Computed values

vdW-DF2 run on MeSO3H adsorbed on bare W(110), associative (non-dissociative) adsorption at 0.88 nm⁻² (remark: the same calculation in r2SCAN+rVV10 missed its lab check; at best metastable, as a reacted form is lower in r2SCAN+rVV10) finished: adsorption energy E_ads (negative = exothermic) = -0.70 eV
a collision-limit estimate on ωB97M-V//PBE0-D3(BJ) run on the gas-phase reaction BMe(OH)2 → B(OH)2 + Me (remark: not checked against measurements) finished: log₁₀ of the upper-bound high-pressure-limit rate coefficient in s⁻¹ at 200 °C = -31.4, log₁₀ of the upper-bound high-pressure-limit rate coefficient in s⁻¹ at 300 °C = -22.7, log₁₀ of the upper-bound high-pressure-limit rate coefficient in s⁻¹ at 400 °C = -16.7
r2SCAN+rVV10 run on Al-doped anatase TiO2 with 2 Al substituting for Ti and 1 oxygen vacancy per 24 formula units, stress-free, lowest-energy arrangement identified (remark: this method missed its lab check; these methods wrongly put other TiO2 phases below rutile) finished: total energy with respect to the rutile phase = -2.9 meV per formula unit
r2SCAN+rVV10//rev-vdW-DF2 run on reaction 1.321 NbSi2(s) + NbBr5(g) → 0.4643 Nb5Si3(s) + 5/4 SiBr4(g) (remark: this method missed its lab check, putting depositions too far uphill) finished: reaction energy (electronic) = -0.36 eV, Gibbs reaction energy at 200 °C, all gases at 1 bar each = -0.48 eV, Gibbs reaction energy at 300 °C, all gases at 1 bar each = -0.50 eV, Gibbs reaction energy at 400 °C, all gases at 1 bar each = -0.52 eV
r2SCAN molecular dynamics run on SiC (space group P6_3mc), primary knock-on silicon atom, 4H polytype, PKA on one of the inequivalent sites with 4 C nearest neighbors, 192-atom supercell at 0 K, recoil along [1 -0.01 -0.99 -0.23], 4° from the direction to a bonded neighbor, impact parameter 0.1 Å with the C atom 1.9 Å ahead (remark: not checked against measurements; from the kinematics of one head-on collision with a free atom) finished: threshold Xe ion energy for any lasting displacement damage = 33.9 eV, knock-on threshold E_th (incident electron energy, any stable defect) = 209 keV
HSE06 run on amorphous Al2O3 layer deposited on amorphous InGa3Zn2O8, interface index 1 (remark: one small model of the interface; this method missed its lab check) finished: valence band discontinuity, E_v of amorphous InGa3Zn2O8 minus E_v of amorphous Al2O3 = -0.26 eV, height of the amorphous Al2O3 conduction band edge above that of amorphous InGa3Zn2O8 = 2.84 eV
r2SCAN+rVV10 run on slab model of the tetragonal Hf0.5Zr0.5O2 (001) surface (P42/nmc, free-standing, 4 cation layers), indexed with a = 3.6 Å, b = 3.6 Å, c = 5.2 Å, alternating Hf/Zr layers, coverage of 2 H2O per 26 Å² surface cell on each side (remark: not checked against measurements; it may have no barrier to the lower form; sensitive to the arrangement of H; only metastable) finished: average bond length in cation layer 1 from the surface with the higher vacuum level = 2.188 Å, average bond length in cation layer 2 from the surface with the higher vacuum level = 2.138 Å, average bond length in cation layer 3 from the surface with the higher vacuum level = 2.164 Å, average bond length in cation layer 4 from the surface with the higher vacuum level = 2.178 Å
r2SCAN+rVV10 + spin-orbit coupling run on substitutional Ge on the Sn site in freestanding 1T-SnSe2 monolayer (remark: depends on the cell's size; one charge is never the lowest in HSE06 (negative U); such values missed their lab check) finished: (+/0) thermodynamic transition level above the valence band edge = -0.68 eV, (+/0) thermodynamic transition level below the conduction band edge = 1.75 eV, ε(+1/0) − E_vac = -6.97 eV